Calculated properties

Cs4La7Th5Ge10Se14(0001) slab (space group P3m1, No. 156)
functional: r2SCAN meta-GGA
surface energy: 0.03 J/m²

LiBa2IrO6 (space group Fm-3m, No. 225), neutral oxygen vacancy (V_O)
functional: r2SCAN meta-GGA
change of the net moment by a vacancy: 0.43 μB

Ca5N3(100) slab (space group C2/m, No. 12)
functional: r2SCAN meta-GGA
adsorption energy of whole CH4 in r2SCAN: -0.07 eV

wurtzite-stannite Cu2MnGeSe4
functional: r2SCAN meta-GGA
shear modulus: 24 GPa
Young's modulus: 64 GPa

Zn2SnSiN4 (space group Pna21), (210) surface
functional: r2SCAN+rVV10
surface energy: 1.93 J/m²

Ag3Ir4O14 (space group R-3m, No. 166)
functional: r2SCAN meta-GGA
bulk modulus: 167 GPa

In3TaO7 (space group C2221)
functional: HSE06 hybrid DFT
computed least direct gap: 2.79 eV
computed band gap with spin-orbit coupling: 2.73 eV

Sr8MgAl3Nb4O24 (space group P4/m, No. 83)
functional: r2SCAN meta-GGA
density: 5.39 g/cm³
energy above competing phases: 25 meV/atom
cohesive energy: 6.22 eV/atom
states at Fermi level: 0.31 per eV per atom

Hf2TiAu2C2 (space group R-3m, No. 166)
functional: r2SCAN meta-GGA
density: 13.06 g/cm³
cohesive energy: 6.43 eV/atom
states at Fermi level: 0.30 per eV per atom

HgF2 (space group P63mc, No. 186)
functional: HSE06 hybrid DFT
computed least direct gap: 2.55 eV
computed band gap with spin-orbit coupling: 2.24 eV

YMgAl (space group P-62m)
functional: r2SCAN meta-GGA
energy of formation: -0.36 eV per atom

Y3CoSi5 (space group P-62m, No. 189)
functional: r2SCAN+rVV10
density: 4.87 g/cm³
energy above competing phases: 196 meV/atom
cohesive energy: 5.26 eV/atom
states at Fermi level: 0.43 per eV per atom

KCu2PS4 (space group I-42m)
functional: HSE06+D3
computed band gap: 2.36 eV

HfGe11S24 (space group P2)
functional: r2SCAN+rVV10
volume: 23.8 Å³ per atom

NbVO5 (space group P4/n, No. 85)
functional: r2SCAN+rVV10
shear modulus: 51 GPa
Young's modulus: 114 GPa

Sr2Pd6Si (space group Fm-3m, No. 225)
functional: r2SCAN meta-GGA
computed band gap: 0.00 eV

Ta2Co2AlGe(210) slab (space group P-4m2, No. 115)
functional: r2SCAN meta-GGA
work function: 4.26 eV

Cs2MgGeCl6 (space group Amm2, No. 38)
functional: HSE06 hybrid DFT
computed least direct gap: 3.10 eV
computed band gap with spin-orbit coupling: 3.04 eV

K2MnRhH6 (space group Fm-3m, No. 225)
functional: r2SCAN meta-GGA
net moment: 0.00 μB per atom

TlLa4AlTiTa4O20 (space group P-1, No. 2)
functional: r2SCAN meta-GGA
energy of formation: -3.28 eV per atom

La3GeC (space group Pm-3m), (100) surface
functional: r2SCAN+rVV10
surface energy: 0.82 J/m²

Cs2Rh2Cu4As5 (space group I4/mmm)
functional: r2SCAN meta-GGA
shear modulus: 25 GPa
Young's modulus: 63 GPa

Na2Mo2O7 (space group Cmce, No. 64)
functional: r2SCAN meta-GGA
bulk modulus: 51 GPa

Ni6CuZnN2 (space group Pm-3m)
functional: DFT (PBEsol)
energy of formation: -0.14 eV per atom

H2SiCO (space group P4/m)
functional: r2SCAN+rVV10
energy of formation: -1.07 eV per atom

MoO(PO4) (space group Cc)
functional: r2SCAN+U
bulk modulus: 65 GPa

ScHf8Sn3B12 (space group P-3m1)
functional: r2SCAN meta-GGA
volume: 13.1 Å³ per atom

LiAc2AgO4(102) slab (space group P21, No. 4)
functional: r2SCAN meta-GGA
ionization potential: 3.98 eV

Ba4Cu3O7 (space group I-43m)
functional: r2SCAN+U
computed least direct gap: 1.68 eV

zircon-type HoVO4
functional: r2SCAN+rVV10
energy of formation: -3.36 eV per atom

Li3Ti3Ta5Co8Si8 (space group Amm2, No. 38)
functional: r2SCAN meta-GGA
volume: 13.3 Å³ per atom

Li2H3IO6 (space group Cm, No. 8)
functional: r2SCAN+D4
energy of formation: -1.15 eV per atom